At the PBE+D3(BJ) level, aluminum antimonide (AlSb) (F-43m) shows a theoretical band gap of 1.22 eV. Experimentally, it has a band gap of 1.62 eV (zincblende).